Simulation summary

* boron nitride in F-43m, cubic, interstitial Mg, neutral: PBEsol (remark: from a small supercell, whose images affect the defect strongly) nearest-neighbor Mg–N distance 1.76 Å, bond-stretching force constant k between Mg and its nearest N neighbor 25.5 eV/Å², nearest-neighbor Mg–B distance 1.84 Å, bond-stretching force constant k between Mg and its nearest B neighbor 20.7 eV/Å², d(Mg–N) for the 2nd–3rd nearest N atoms 1.85 Å, Mg–N stretching force constant for the 2nd to 3rd nearest N atoms 15.1 eV/Å²